Computed values

Sr₂TiSnO₆ (I4/m, tetragonal) / LAK (remark: doubtful: it includes the strain energy of another functional's geometry) / energy of mixing from SrTiO3 and SrSnO3 in the I4/mcm structure 5.821 meV/atom